Formula, Symmetry, System, Functional, Remark, Result
cesium rubidium thallium chloride (CsRb3Tl2Cl10), Pmm2, -, optB88-vdW, doubtful: it includes the strain energy of another functional's geometry, formation energy per atom -1.67 eV atom⁻¹
TiRh2, -, "(010) film, about 8 Å thick, with Ni for the outermost Rh", HSE06, -, computed bandgap 0.00 eV
strontium magnesium palladium germanide (SrMgPdGe2), I-4m2, "(100) surface plane, slab thickness = 8.6 Å", r2SCAN+rVV10, -, computed bandgap 0.00 eV
cobalt gallium boride (Co21Ga2B6), Fm-3m, "P_B, 1 of 6 replaced", HISS, "doubtful: the cells may be in different spin or electronic states, so their differences needn't come from the stated change", density of states N(E) averaged over approximately EF ± 0.4 eV 0.200 states/eV per atom; spin polarization near EF -17.92 %; cell spin magnetic moment 33.85 Bohr magnetons; largest atomic spin magnetic moment 2.014 Bohr magnetons
intermetallic Ti3MoIr (001) surface, Cmcm, slab thickness = 6.6 Å, MS0, doubtful: it includes the strain energy of another functional's geometry, surface formation energy 2.47 J/m2
magnesium platinum gallium germanide (Mg3PtGa3Ge2), P-62m, -, r2SCAN, -, formation energy per atom -0.39 eV atom⁻¹
intermetallic Mg3Sc4Al (110) surface, P4/mmm, slab thickness = 4.9 Å, PBEsol, -, surface formation energy 1.20 J/m2
Hf4GeSi (101) surface, P4/mcc, slab thickness = 8.1 Å, HSE06, -, density of states N(E) averaged over approximately EF ± 0.2 eV 0.431 states/eV per atom